Computed values

Crystal & Case & Method & Remark & Hf 4f core-level shift relative to the same atom in the defect-free structure [eV] \\
\hline
a-HfO2/a-InGaZn4O7 stack & Hf atom (bonded to 6 O at 1.91 to 2.41 Å; 4.2 Å from the defect's centre; 4.1 Å into the amorphous HfO2 from the interface) at an O vacancy with added H (charge +3; 5.1 Å into the amorphous HfO2 from the interface) in a stack & r²SCAN ΔSCF on HSE06 geometries & atoms' shifts narrowly missed their lab check; one small model of the interface; includes a wider rearrangement of the stack; atoms move off their sites; the passivant doesn't stay bonded at the defect; the defect has rebonded away from its first site; the frozen core made Hf's shifts 21% too large in test molecules & 0.36 \\